DFT results

We ran hybrid DFT (HSE06) on YCaSrO3 (space group C2/m) and found that its computed band gap E_g is 0.00 eV. We ran r²SCAN+D3(BJ) on CuYMgP2 (space group P3m1) and found that its computed direct gap E_g,dir is 1.480 eV. We ran vdW-DF-cx on a sheet of SrTl2O2 (space group R-3m) (3 layers) and found that its computed direct gap E_g,dir is 1.848 eV. When a (110) slab of PdPt8 (space group I4/mmm) (film 11.7 angstroms in thickness) is calculated with hybrid DFT (HSE06), the computed band gap E_g is 0.00 eV. When GaBiTeO6 (space group P312) is calculated with TM, the electron effective mass is 0.47 m_e. We ran DFT (r2SCAN) on substitutional Te on the Se site (TeSe) in CsHSe (space group R3m) (1/16 substitution) and found that its computed max. energy gap near E_F is 3.137 eV and its computed HOMO-LUMO energy gap ΔE_HL is 3.137 eV. When HfZrTiNi (space group I4/mmm) is calculated with MS1 (remark: doubtful: it includes the strain energy of another functional's geometry), the formation energy referenced to the P4/mmm phases of Hf2TiNi and Zr2TiNi is 2.361 meV per atom. We ran DFT (r2SCAN) on Cu2YSi2 (space group Fmmm) and found that its near-Fermi-level density of states (DOS, window half-width ≈ 0.4 eV) is 0.214 states/eV per atom, its G_Hill is 80.32 GPa, its Young's modulus (Voigt–Reuss–Hill average) is 198.5 GPa, its VRH Poisson's ratio is 0.236, its speed of sound (longitudinal, polycrystalline) is 6.328 km s⁻¹ and its isotropic aggregate V_S is 3.720 km s⁻¹. We ran DFT (PBEsol) on substitutional Au on the Cu site (AuCu) in Cu2SrO3 (space group Cmmm) (1/12 substitution) and found that its substitution energy is 1.53 eV. We ran AM05 on the (11-20) surface of TiVMo2N4 (space group P3m1) (4.2 Å film) and found that its vacuum work function is 3.49 eV. We ran SCAN0 on Hg4Zn12Se11STe4 (space group Cm) and found that its computed max. energy gap near E_F is 1.885 eV and its computed HOMO-LUMO energy gap ΔE_HL is 1.885 eV. We ran hybrid DFT (HSE06) on Zn4La (space group Cmcm) and found that its near-Fermi-level density of states (DOS, window half-width ≈ 0.4 eV) is 0.479 states/eV per atom. We ran WC on a neutral native Ba interstitial (Ba_i) in Ba4As (space group I4/m) (25-atom simulation cell) and found that its near-Fermi-level density of states (DOS, window half-width ≈ 0.4 eV) is 0.934 states/eV per atom. We ran DFT (PBEsol) on neutral Cu at an interstitial site (Cu_i) in monoclinic tungsten diphosphide (in the phosphorus-rich limit, using a cell of 36 atoms) and found that its energy of formation is 2.19 eV. When the (11-20) surface of SrCaAu2Sn2 (space group P-3m1) (9.6 Å film) is calculated with DFT (r2SCAN), the vacuum work function is 3.88 eV. When SnC5Si2 (space group I-4) is calculated with SevenNet-0 (machine-learned potential), the heat of formation is 0.46 eV per atom.